Computed values

According to HSE06, a N substitutional adjacent to a Sn substitutional in silicon (charge 0, spin 1/2, about C3v symmetry, nucleus: Si with 4 Si at 2.35 to 2.36 Å, 7.78 Å from the atom with the most spin, mean of 3 alike) (remark: the isotropic part lacks core polarization) has a Fermi-contact hyperfine coupling a for silicon-29 of -7.15 MHz and a ²⁹Si dipolar hyperfine coupling T (A∥ = a_iso + 2T) of -0.60 MHz. At the r2SCAN on HSE06 geometries level, W at an interstitial site in 4H-silicon carbide (4H polytype, charge +1, spin 1/2, about C3v symmetry, nucleus: Si with 4 C at 1.88 to 1.89 Å, 3.67 Å from the atom with the most spin, mean of 3 alike) (remark: the isotropic part lacks core polarization) shows a Fermi-contact hyperfine coupling a for silicon-29 of -15.1 MHz and a ²⁹Si dipolar hyperfine coupling T (A∥ = a_iso + 2T) of -1.23 MHz. At the DD-PBE0 on HSE06 geometries level, a B atom occupying a Si lattice site adjacent to a C atom occupying a N lattice site in beta-silicon nitride (charge +1, spin 1/2, on the N site with 3 Si at a mean 1.73 Å, about C1 symmetry, nucleus: Si with 3 N at 1.72 to 1.73 Å and 1 C at 1.88 Å, 1.88 Å from the atom with the most spin) (remark: the isotropic part lacks core polarization) shows a Fermi-contact hyperfine coupling a for silicon-29 of 36.2 MHz and a ²⁹Si dipolar hyperfine coupling T (A∥ = a_iso + 2T) of -2.33 MHz. At the HSE06 level, a N-on-O antisite defect adjacent to a vacancy on the O sublattice in sinoite (disilicon dinitride oxide) (charge 0, spin 1/2, about Cs symmetry, nucleus: Si with 3 N at 1.75 to 1.77 Å, 3.02 Å from the atom with the most spin, mean of 2 alike) (remark: the isotropic part lacks core polarization) shows a Fermi-contact hyperfine coupling a for silicon-29 of 2.42 MHz and a ²⁹Si dipolar hyperfine coupling T (A∥ = a_iso + 2T) of -0.50 MHz. According to DD-PBE0 on HSE06 geometries, a C atom occupying a Si lattice site adjacent to interstitial O in low quartz (silica) (charge +1, spin 1/2, about C1 symmetry, nucleus: Si with 4 O at 1.61 Å, 3.2 Å from the atom with the most spin) (remark: the isotropic part lacks core polarization) has a Fermi-contact hyperfine coupling a for silicon-29 of 0.33 MHz and a ²⁹Si dipolar hyperfine coupling T (A∥ = a_iso + 2T) of -0.37 MHz.